DFT results

With PBEsol on r2SCAN geometries, we obtain for vacancy-mediated migration of Re in tantalum disilicide (TaSi₂) in #180 (on Ta's site, paired with a vacancy of Ta, rich limits set by the pure elements or spontaneous vacancies, ignoring other compounds) (remark: the same calculation in r2SCAN missed its lab check; an upper bound; diffusion in real samples may be far faster) a diffusion activation energy at the equilibrium vacancy concentration under Ta-rich conditions of 8.78 eV and a diffusion activation energy at the equilibrium vacancy concentration under Si-rich conditions of 7.04 eV.